First-principles data

MACE-MPA-0 (machine-learned potential) gives cubic AlLaLi₂ (Fm3̄m, #225) a shear modulus (VRH average) of 32.54 GPa, a Hill-averaged Young's modulus of 80.38 GPa, an elastic modulus C11 of 95.74 GPa, an elastic modulus C12 of 27.99 GPa, an elastic modulus C44 of 31.68 GPa and a polycrystalline Poisson's ratio ν (Hill average) of 0.235. rSCAN predicts that orthorhombic ordered Hf₀.₂₅Zr₀.₅Ti₀.₂₅Se₂ (Pmm2, #25) has a net spin moment of 0.07 Bohr magnetons per atom. DFT (PBE) predicts that MgZn4O5 (Cm) (-1.2% biaxial strain in the (100) plane) has a lattice parameter a of 10.84 Å, a unit-cell parameter b of 3.237 Å, a unit cell dimension c of 7.904 Å, a calculated density of 4.979 g/cc, a ⟨dNN⟩ of 1.987 Å and a shortest Zn–neighbor distance in the first coordination shell of 1.991 Å. DFT (PBE) gives orthorhombic Zr₃ScSi₄ (Imm2, #44) (+1% (001) biaxial strain) a longest Sc bond length in the first coordination shell of 2.946 Å and an ε⊥ (normal to the (001) plane) of -0.431 %. SevenNet-0+D3(BJ) (machine-learned potential) predicts that spinel Ga₂CoO₄ (+2% strain applied along the [110] axis) has an atomic volume of 10.7 Å^3/atom. rev-vdW-DF2 predicts that monoclinic PtZrSSe₃ (Pm, #6) has a ΔHf of -0.87 eV per atom. DFT (PBEsol) gives tetragonal AlScBi₂O₆ (P4/mmm, #123) (remark: doubtful) a hole effective mass (harmonic mean over directions) of 1.399 m₀. HSE06 hybrid DFT gives YCrO3 (Pnma) (spins ferromagnetic) a net spin moment of 0.60 Bohr magnetons per atom. DFT (PBEsol) gives cubic Ni₃Si (Pm3̄m, #221) (+3.6% (111) biaxial strain, out-of-plane dimension fixed) (remark: doubtful) a density of states within about 0.2 eV of the Fermi energy of 0.488 states/eV per atom. DFT-LDA gives trigonal ordered Cd₀.₅Hg₀.₅S (P3m1, #156) (-0.75% (0001) biaxial strain) (remark: without LO-TO splitting) an ω_max(Γ) of 314 cm^-1. HSE06@PBE gives a sheet of SnSe (+4.8% biaxial strain in its plane) a calculated Eg of 1.70 eV. PET-OMat-S (machine-learned potential) gives monoclinic W₅HfN₆ (C2/m, #12) an atomic volume of 11.1 Å^3/atom. SevenNet-0+D3(BJ) (machine-learned potential) gives trigonal ordered K₁.₅Na₀.₅TeO₄ (P3̄m1, #164) a bulk modulus B0 of 31 GPa. DFT (PBEsol) predicts that orthorhombic AlGa₂In₃P₆ (C222, #21) has a lowest zone-center optical phonon frequency (negative if imaginary) of 72.58 cm^-1. SevenNet-l3i5 (machine-learned potential) predicts that TaReS3Te (P3m1) (remark: doubtful: it includes the strain energy of another functional's geometry) has a ΔHf of -0.44 eV per atom. EAM (force field) predicts that monoclinic AlAgPt₂Mo₁₂ (P2/m, #10) (-3% (010) biaxial strain) has an atomic volume of 15.6 Å^3/atom. rev-vdW-DF2 gives trigonal ReMoSe₃Te (P3m1, #156) (6 GPa) a net spin moment of 0.04 Bohr magnetons per atom. PBE+U gives trigonal Zn₃HgCd₂S₆ (P3m1, #156) (in the Mg₂HgZn₃S₆ lattice) a calculated Eg of 1.09 eV. MACE-MPA-0 (machine-learned potential) gives Ti2PtCu (P4mm) an atomic volume of 15.1 Å^3/atom. HSEsol gives O3-CoNaO₂ a calculated direct band gap of 4.272 eV. DFT (PBEsol) gives tetragonal AuAs₃ (P4/mmm, #123) (remark: doubtful) a density of states within about 0.2 eV of the Fermi energy of 0.435 states/eV per atom and an average Fermi velocity of 11.08 10⁵ m/s. DFT (PBE) gives orthorhombic NiCo₂VSi₂ (Pmn2₁, #31) a lattice parameter a of 3.631 Å, a unit-cell parameter b of 5.661 Å, a unit cell dimension c of 6.822 Å, a calculated density of 6.719 g/cc and a ⟨dNN⟩ of 2.319 Å. DFT (PBE) predicts that tetragonal NiCoHfSi₂ (I4̄m2, #119) has a net spin moment of 0.15 Bohr magnetons per atom. PET-MAD-S 1.6 (machine-learned potential) gives alpha-Li₂O (-1% (111) biaxial strain) a lowest zone-center optical phonon frequency (negative if imaginary) of 458.5 cm^-1.